{"compound": "wurtzite gallium(III) nitride", "system": "vacancy-mediated lanthanum diffusion on the gallium sublattice, path: the lowest for long-range travel within one plane, charge -3", "method": "DFT (r2SCAN)", "remark": "a rival form or path lies close; not checked against measurements", "migration volume (positive if pressure raises the barrier) [Å3]": 2.6, "∂Em/∂ε_biax in the (001) plane, tensile strain positive [meV/%]": -98, "smallest signed change in migration barrier per unit tensile strain over all orientations, uniaxial stress along [100] [meV/%]": -78, "maximum strain derivative of the migration barrier over orientations, uniaxial stress along [100] (tensile strain positive) [meV/%]": -10}
{"compound": "C", "space_group": "Fd-3m", "system": "Sn migration by the vacancy mechanism, path: the lowest for long-range travel, on C's site, paired with a vacancy of C, charge -2", "method": "DFT-PBEsol", "remark": "depends on the cell's size; the same calculation in r2SCAN missed its lab check", "migration volume (positive if pressure raises the barrier) [Å3]": 5.8, "dE_m/dε for in-plane biaxial strain, (001) plane (ε > 0 in tension, min. over orientations) [meV/%]": -478, "highest slope of migration energy vs. tensile biaxial strain in the (001) plane among hop orientations [meV/%]": 104, "smallest signed change in migration barrier per unit tensile strain over all orientations, uniaxial stress along [110] [meV/%]": -236, "maximum strain derivative of the migration barrier over orientations, uniaxial stress along [110] (tensile strain positive) [meV/%]": 330}
{"compound": "polar orthorhombic hafnium dioxide", "space_group": "Pca21", "system": "H_i migration, path: the lowest for long-range travel along one line, charge +1", "method": "DFT (r2SCAN)", "remark": "a rival form or path lies close; not checked against measurements", "migration volume (positive if pressure raises the barrier) [Å3]": 0.4, "∂Em/∂ε_biax in the (001) plane, tensile strain positive [meV/%]": -43, "strain derivative of the migration barrier for uniaxial stress along [100] (tensile strain positive) [meV/%]": -15}
{"compound": "4H-carborundum", "system": "P_i migration, path: the lowest for long-range travel within one plane, charge +3", "method": "hybrid DFT (HSE06)", "remark": "a rival form or path lies close; not checked against measurements", "migration volume (positive if pressure raises the barrier) [Å3]": -11.3, "∂Em/∂ε_biax in the (001) plane, tensile strain positive [meV/%]": 280, "smallest signed change in migration barrier per unit tensile strain over all orientations, uniaxial stress along [100] [meV/%]": 89, "maximum strain derivative of the migration barrier over orientations, uniaxial stress along [100] (tensile strain positive) [meV/%]": 150}
{"compound": "Mo", "space_group": "Im-3m", "system": "Ru migration by the vacancy mechanism, path: the lowest for long-range travel, on Mo's site, paired with a vacancy of Mo", "method": "RPBE", "remark": "a rival form or path lies close; the same calculation in PBEsol missed its lab check", "migration volume (positive if pressure raises the barrier) [Å3]": 0.0, "dE_m/dε for in-plane biaxial strain, (110) plane (ε > 0 in tension, min. over orientations) [meV/%]": -54, "highest slope of migration energy vs. tensile biaxial strain in the (110) plane among hop orientations [meV/%]": 30, "smallest signed change in migration barrier per unit tensile strain over all orientations, uniaxial stress along [100] [meV/%]": -16, "maximum strain derivative of the migration barrier over orientations, uniaxial stress along [100] (tensile strain positive) [meV/%]": 7}
{"compound": "fcc iridium", "space_group": "Fm-3m", "system": "vacancy-mediated niobium diffusion on the iridium sublattice, path: the lowest for long-range travel", "method": "DFT (r2SCAN)", "remark": "a rival form or path lies close; the same calculation in PBEsol missed its lab check", "migration volume (positive if pressure raises the barrier) [Å3]": 3.5, "dE_m/dε for in-plane biaxial strain, (111) plane (ε > 0 in tension, min. over orientations) [meV/%]": -176, "highest slope of migration energy vs. tensile biaxial strain in the (111) plane among hop orientations [meV/%]": -68, "smallest signed change in migration barrier per unit tensile strain over all orientations, uniaxial stress along [100] [meV/%]": -204, "maximum strain derivative of the migration barrier over orientations, uniaxial stress along [100] (tensile strain positive) [meV/%]": 76}
{"compound": "HfZrO4 (hafnium zirconate)", "space_group": "Pc", "system": "Cr_i migration, an ordered alloy, path: the lowest for long-range travel along one line, charge +3", "method": "hybrid DFT (HSE06)", "remark": "a rival form or path lies close; not checked against measurements", "migration volume (positive if pressure raises the barrier) [Å3]": -3.3}
{"compound": "monoclinic zirconium oxide", "space_group": "P21/c", "system": "Ag_i migration, path: the lowest for long-range travel, charge +1", "method": "DFT (r2SCAN)", "remark": "a rival form or path lies close; not checked against measurements", "migration volume (positive if pressure raises the barrier) [Å3]": 5.8, "∂Em/∂ε_biax in the (001) plane, tensile strain positive [meV/%]": -106, "strain derivative of the migration barrier for uniaxial stress along [100] (tensile strain positive) [meV/%]": -27}